Computed values

HSE06 ΔSCF on r²SCAN+rVV10 geometries gives an F atom (bonded to S; 2.6 Å above the adsorbate-free surface's top heavy atom) of intact adsorbed SF4 on hydroxyl-covered monoclinic HfO₂(1̄11) with OH densities of 2.3 nm⁻² (terminal) and 2.3 nm⁻² (bridging) (at a coverage of 0.76/nm²) (remark: its lab check passed, but had no case like this; partly dissociated, with a bond stretched by over 18%; at best metastable, as a reacted form is lower) a binding energy Eb of the fluorine 1s level with respect to the vacuum level of the surface without adsorbates (calibrated to one measured line) of 692.47 eV.
r²SCAN ΔSCF on r²SCAN+rVV10 geometries gives an F atom (in F6W; bonded to W; one of 2 alike) of reacted WF6 (split into F5W (on O and Zn) and F (on Zn)) on fluorinated wurtzite ZnO(101̄0) (F coverage 11.9 nm⁻²) (at a coverage of 0.75/nm²) (remark: its lab check passed, but had no case like this; the surface is metastable, as it has a lower form; other products may be lower; less sure, as electrons probably drifted into a level that the hole pulls down) a binding energy Eb of the fluorine 1s level with respect to the vacuum level of the surface without adsorbates (calibrated to one measured line) of 692.09 eV.
PBEsol ΔSCF on r²SCAN+rVV10 geometries gives an F atom (bonded to 3 La of the surface; F-surface La 2.36 to 2.98 Å) of reacted XeF2 (split into Xe (on La) and 2 × F (on La)) on bare hexagonal La2O3(0001) (coverage 0.83 per nm²) (remark: its lab check passed, but had no case like this; other products may be lower; a little less sure, as it converged slowly) a binding energy Eb of the fluorine 1s level with respect to the vacuum level of the surface without adsorbates (calibrated to one measured line) of 688.24 eV.
PBEsol ΔSCF on HSE06 geometries predicts that an added F atom (bonded to 1 Si at 1.69 Å and 1 Ga at 2.06 Å with an angle of 120°; 1.0 Å into the amorphous SiO2 from the interface at the Ga face (0001) of GaN) at an O vacancy with added 2 F (charge 0; 0.9 Å into the amorphous SiO2 from the interface at the Ga face (0001) of GaN) in a stack of SiO₂ on the polar planes of GaN (remark: atoms' shifts narrowly missed their lab check; one small model of the interface) has a F 1s line position on the binding-energy scale (GaN VBM at zero, calibrated to one measured line) of 685.32 eV.
HSE06 ΔSCF on r²SCAN+rVV10 geometries gives an F atom (bonded to Mo, and to Ga of the surface; one of 3 alike) of intact adsorbed MoF6 on hydroxylated β-Ga2O3(010), with 5.8 terminal OH and 5.8 bridging OH per nm² (coverage 0.73 per nm²) (remark: its lab check passed, but had no case like this; at best metastable, as a reacted form is lower; a bond of the surface opens) a binding energy Eb of the fluorine 1s level with respect to the vacuum level of the surface without adsorbates (calibrated to one measured line) of 690.63 eV.
HSE06 ΔSCF on r²SCAN+rVV10 geometries predicts that an F atom (bonded to Mo, and to Ti of the surface; one of 2 alike) of intact adsorbed MoF6 on bare (101) surface of anatase TiO₂ (at a coverage of 0.86/nm²) (remark: its lab check passed, but had no case like this; at best metastable, as a reacted form is lower) has a binding energy Eb of the fluorine 1s level with respect to the vacuum level of the surface without adsorbates (calibrated to one measured line) of 690.76 eV.
r²SCAN ΔSCF on r²SCAN+rVV10 geometries gives a surface F atom (bonded to Si, and to Zr of the adsorbate; level with the adsorbate-free surface's top heavy atom) beside intact adsorbed ZrCl4 on β-Si3N4(0001) with 6.0 F and 6.0 NH per nm² (coverage 0.67 per nm²) (remark: its lab check passed, but had no case like this) a binding energy Eb of the fluorine 1s level with respect to the vacuum level of the surface without adsorbates (calibrated to one measured line) of 692.48 eV.
r²SCAN ΔSCF on HSE06 geometries predicts that an added F atom (bonded to 1 Si at 1.61 Å; 1.0 Å into the amorphous SiO2 from the Si0.5Ge0.5/SiO2 interface at the channel's upper face) at a Si dangling bond (backed by two Si and one Ge) with added F (charge 0; 0.2 Å into the amorphous SiO2 from the Si0.5Ge0.5/SiO2 interface at the channel's upper face) in a stack of HfO₂/SiO₂/Si₀.₅Ge₀.₅(001) (channel strained to Si) (remark: atoms' shifts narrowly missed their lab check; one small model of the interface; the alloy is an ordered stand-in) has a F 1s line position on the binding-energy scale (Si₀.₅Ge₀.₅ VBM at zero, calibrated to one measured line) of 685.75 eV.
LAK ΔSCF on r²SCAN geometries gives an added F atom (bonded to 5 Ti at 2.12 to 2.54 Å; 2.4 Å into the electrode from the electrode's outer plane) at interstitial F (2.4 Å into the electrode from the electrode's outer plane) in a stack of monoclinic ZrO2(010) between TiN(001) electrodes with 5.5 more O per nm² (remark: atoms' shifts narrowly missed their lab check; one small model of the interface; includes a wider rearrangement of the stack; atoms move off their sites) a Fermi-level-referenced F 1s binding energy (calibrated with one measured line) of 686.16 eV.
PBEsol ΔSCF on r²SCAN+rVV10 geometries predicts that an F atom (bonded to Ta of the surface) of reacted CF3 (split into CF2 (on Ta) and F (on Ta)) on clean (100) facet of the cubic polymorph of TaN (distorted structure) (at a coverage of 0.65/nm²) (remark: its lab check passed, but had no case like this; the thin slab distorts; the surface is metastable, as it has a lower form; the slab is probably too thin, so it may be 0.4 eV off; other products may be lower) has a F 1s core-level binding energy relative to EF (calibrated against one experimental peak) of 684.23 eV.
HSE06 ΔSCF on r²SCAN+rVV10 geometries gives an F atom (bonded to Si of the surface) of adsorbed atomic F on am-SiO₂ with a surface concentration of 4.1 Si-CH₃ moieties per nm² (at a coverage of 0.69/nm²) (remark: its lab check passed, but had no case like this; one small patch, and a learned potential made the glass; at best metastable, as a reacted form is lower) a binding energy Eb of the fluorine 1s level with respect to the vacuum level of the surface without adsorbates (calibrated to one measured line) of 690.69 eV.
PBEsol ΔSCF on HSE06 geometries predicts that an added F atom (bonded to 1 Zn at 2.16 Å and 2 Hf at 2.25 to 2.50 Å; at the interface) at an O vacancy with added 2 F (charge 0; 0.2 Å into the amorphous HfO2 from the interface) in a stack of a-HfO₂-coated a-InGa₃Zn₂O₈ (remark: atoms' shifts narrowly missed their lab check; one small model of the interface; includes a wider rearrangement of the stack; a lower structure may be missing) has a core-level F 1s binding energy (on a scale that puts the mean O 1s line of the amorphous HfO2 at 531 eV, calibrated to one measured line of each element) of 685.08 eV.
HSE06 ΔSCF gives an added F atom (bonded to 1 Al at 1.76 Å and 1 In at 2.34 Å with an angle of 121°; 0.7 Å into the amorphous InGaZnO4 from the interface) at an O vacancy with added H and F (charge +2; 0.6 Å into the amorphous InGaZnO4 from the interface) in a stack of a-Al₂O₃-coated a-InGaZnO₄ (remark: atoms' shifts narrowly missed their lab check; one small model of the interface; includes a wider rearrangement of the stack; an unsure alignment) a F 1s core level to amorphous InGaZnO₄ VBM energy separation (calibrated to one measured peak) of 683.51 eV.
PBEsol ΔSCF on r²SCAN+rVV10 geometries predicts that an F atom (bonded to C; F-C 1.34 Å; one of 2 alike) of intact adsorbed hexafluorobutadiene on Ge(100)-p(2×2) (clean, buckled dimers) (at a coverage of 0.78/nm²) (remark: its lab check passed, but had no case like this) has a binding energy Eb of the fluorine 1s level with respect to the vacuum level of the surface without adsorbates (calibrated to one measured line) of 691.95 eV.
PBEsol ΔSCF on r²SCAN+rVV10 geometries predicts that an F atom (in F2Si; bonded to Si; one of 2 alike) of reacted SiF2 (turned into ClF2Si (with Cl from the slab, on Si)) on Si(100)-(2×1), with one Cl on each dimer atom (coverage 0.85 per nm²) (remark: its lab check passed, but had no case like this; other products may be lower) has a binding energy Eb of the fluorine 1s level with respect to the vacuum level of the surface without adsorbates (calibrated to one measured line) of 691.63 eV.
PBEsol ΔSCF on r²SCAN+rVV10 geometries predicts that an F atom (bonded to S, and to Zr of the surface) of intact adsorbed SF6 on clean monoclinic ZrO₂(1̄11) surface (at a coverage of 0.75/nm²) (remark: its lab check passed, but had no case like this; less sure, as electrons probably drifted into a level that the hole pulls down) has a binding energy Eb of the fluorine 1s level with respect to the vacuum level of the surface without adsorbates (calibrated to one measured line) of 693.89 eV.
PBEsol ΔSCF on r²SCAN+rVV10 geometries gives an F atom (bonded to Si of the surface) of reacted XeF2 (split into Xe (with no bond to the surface), F (on Ge and Si) and F (on Si)) on Cl-terminated Si₀.₅Ge₀.₅(100)-(2×1) (one Cl per dimer atom) (at a coverage of 0.82/nm²) (remark: its lab check passed, but had no case like this; one random arrangement of the alloy; other products may be lower) a binding energy Eb of the fluorine 1s level with respect to the vacuum level of the surface without adsorbates (calibrated to one measured line) of 690.64 eV.
RPBE ΔSCF on r²SCAN+rVV10 geometries gives an F atom (bonded to Ta) of intact adsorbed TaF5 on adsorbate-free Mo(110) (at a coverage of 0.89/nm²) (remark: its lab check passed, but had no case like this; partly dissociated, with a bond stretched by over 18%) a F 1s core-level binding energy relative to EF (calibrated against one experimental peak) of 684.63 eV.
RPBE ΔSCF on r²SCAN+rVV10 geometries gives an F atom (bonded to C; one of 3 alike) of intact adsorbed CF3 on O-precovered Ru(0001) (0.25 ML, hcp sites, 2×2) (at a coverage of 0.99/nm²) (remark: its lab check passed, but had no case like this) a F 1s core-level binding energy relative to EF (calibrated against one experimental peak) of 685.55 eV.
HSE06 ΔSCF predicts that an added F atom (bonded to 1 H at 0.94 Å; 2.2 Å into the amorphous SiO2 from the interface at the Si face (0001) of 4H-SiC) at a regular C-C bond with added 2 F (charge +1; spin moment 1 μB; 0.1 Å into the 4H-SiC from the interface at the Si face (0001) of 4H-SiC) in a stack of model 4 of the polar SiO₂/4H-SiC interfaces (remark: atoms' shifts narrowly missed their lab check; one small model of the interface; the mean of any spin-split line; the passivant doesn't stay bonded at the defect; a bond of the stack has broken; the named bond stays whole, and another breaks) has a F 1s core-electron binding energy (CEBE) from the 4H-SiC VBM, with one-line calibration to experiment of 684.63 eV.
RPBE ΔSCF on r²SCAN+rVV10 geometries predicts that an F atom (bonded to C; one of 2 alike) of intact adsorbed CF2 on (111) face of TiN with a full O adlayer, one-third H-capped, occupying the positions of the missing next N layer (at a coverage of 1.08/nm²) (remark: its lab check passed, but had no case like this; an idealized termination; at best metastable, as a reacted form is lower) has a F 1s core-level binding energy relative to EF (calibrated against one experimental peak) of 686.74 eV.
r²SCAN ΔSCF on r²SCAN+rVV10 geometries gives an F atom (in C5HF6O2, which has no bond to the surface; bonded to C; one of 6 alike) of reacted hexafluoroacetylacetone (enol) (split into C5HF6O2 (with no bond to the surface) and H (on O)) on (0001) face of GaN with three quarters of its outermost gallium atoms bound to OH and the remainder to H₂O (at a coverage of 0.95/nm²) (remark: its lab check passed, but had no case like this; the slab has an unscreened polarization field; the surface is metastable, as it has a lower form; the slab's own field lowers the top's lines by roughly 0.2 eV against the substrate's; other products may be lower) a binding energy Eb of the fluorine 1s level with respect to the vacuum level of the surface without adsorbates (calibrated to one measured line) of 692.90 eV.
RPBE ΔSCF on r²SCAN+rVV10 geometries predicts that an F atom (in CF; bonded to C) of reacted CF2 (split into CF (on W) and F (on W)) on adsorbate-free W(110) (at a coverage of 0.88/nm²) (remark: its lab check passed, but had no case like this; other products may be lower) has a F 1s core-level binding energy relative to EF (calibrated against one experimental peak) of 685.16 eV.
PBEsol ΔSCF on r²SCAN+rVV10 geometries predicts that a surface F atom (bonded to 2 Al; 1.4 Å below the adsorbate-free surface's top heavy atom) beside reacted HfCl4 (split into Cl3Hf (on F) and Cl (on Al)) on fluorinated α-Al₂O₃(11̄02) with 8.2 terminal F and 8.2 μ-F per square nanometre (at a coverage of 0.82/nm²) (remark: its lab check passed, but had no case like this; the surface is metastable, as it has a lower form; other products may be lower) has a binding energy Eb of the fluorine 1s level with respect to the vacuum level of the surface without adsorbates (calibrated to one measured line) of 695.03 eV.
r²SCAN ΔSCF on HSE06 geometries gives an added F atom (bonded to 2 Al at 1.78 to 1.79 Å with an angle of 152°; 1.2 Å into the amorphous Al2O3 from the interface) at an O vacancy with added 2 F (charge 0; 0.9 Å into the amorphous Al2O3 from the interface) in a stack of amorphous Al₂O₃ on the (2̄01) surface of β-Ga₂O₃ (remark: atoms' shifts narrowly missed their lab check; one small model of the interface; the glass has partly ordered) a core-level F 1s binding energy (from the valence band maximum of β-Ga2O3, calibrated to one measured line) of 684.00 eV.
HSE06 ΔSCF on r²SCAN+rVV10 geometries gives a surface F atom (bonded to Al; level with the adsorbate-free surface's top heavy atom; F-Al 1.66 Å; one of 2 alike) beside reacted SiMe3Cl (split into C3H9Si (on F) and Cl (on Al)) on F-covered AlN(0001) (3 F per 4 topmost Al) (at a coverage of 1.00/nm²) (remark: its lab check passed, but had no case like this; the slab has an unscreened polarization field; the slab's own field lowers the top's lines by roughly 0.55 eV against the substrate's; other products may be lower) a binding energy Eb of the fluorine 1s level with respect to the vacuum level of the surface without adsorbates (calibrated to one measured line) of 690.25 eV.
RPBE ΔSCF on r²SCAN+rVV10 geometries gives an F atom (bonded to W; F-W 1.87 Å) of intact adsorbed WF6 on adsorbate-free Al(111) (at a coverage of 0.91/nm²) (remark: its lab check passed, but had no case like this; partly dissociated, with a bond stretched by over 18%; at best metastable, as a reacted form is lower) a F 1s core-level binding energy relative to EF (calibrated against one experimental peak) of 684.10 eV.
r²SCAN ΔSCF on HSE06 geometries gives an added F atom (bonded to 1 Zr at 2.12 Å and 1 Hf at 2.12 Å with an angle of 122°; 0.4 Å into the orthorhombic Hf0.5Zr0.5O2 from the interface) at an O vacancy with added F (charge +1; 0.4 Å into the orthorhombic Hf0.5Zr0.5O2 from the interface) in a stack of o-phase Hf₀.₅Zr₀.₅O₂(100) on an amorphous SiO₂ layer (remark: atoms' shifts narrowly missed their lab check; one small model of the interface; the alloy is an ordered stand-in) a core-level F 1s binding energy (from the valence band maximum of orthorhombic Hf0.5Zr0.5O2, calibrated to one measured line) of 683.16 eV.
HSE06 ΔSCF predicts that an added F atom (bonded to 1 Al at 1.77 Å; 0.5 Å into the amorphous Al2O3 from the interface) at an As dangling bond (backed by one Al, one Ga and one In) with added F (charge -2; 0.1 Å into the In0.5Ga0.5As from the interface) in a stack of Al₂O₃/In₀.₅Ga₀.₅As(001) stack (As-terminated substrate) (remark: atoms' shifts narrowly missed their lab check; one small model of the interface; the alloy is an ordered stand-in; the passivant doesn't stay bonded at the defect; the defect has rebonded away from its first site) has a F 1s line position on the binding-energy scale (In₀.₅Ga₀.₅As VBM at zero, calibrated to one measured line) of 684.35 eV.
PBEsol ΔSCF on r²SCAN+rVV10 geometries gives an F atom (bonded to W) of intact adsorbed WF6 on adsorbate-free Co(0001) (at a coverage of 1.19/nm²) (remark: its lab check passed, but had no case like this; partly dissociated, with a bond stretched by over 18%) a F 1s core-level binding energy relative to EF (calibrated against one experimental peak) of 683.86 eV.